{"compound": "clean Ru(0001) vs. β-Si3N4(0001) (6.0 OH/nm², 6.0 NH/nm²)", "system": "initial uptake of tris(acetylacetonato)ruthenium with no inhibitor, at 10 Pa precursor", "method": "transition-state theory on r2SCAN+rVV10 (no better than guessing on published processes)", "remark": "this method missed its lab check on sticking probabilities; first steps on ideal surfaces, not a film's selectivity; the slab has a lower form; this approach missed its lab check on selectivity; uptake on Ru(0001) may be too high; uptake on hydroxylated Si3N4 may be too high", "log10 of the uptake rate on Ru(0001) over that on hydroxylated Si3N4 (150 °C)": 9.7, "log10 of the uptake rate on Ru(0001) over that on hydroxylated Si3N4 (250 °C)": 9.4, "log10 of the uptake rate on Ru(0001) over that on hydroxylated Si3N4 (350 °C)": 9.1}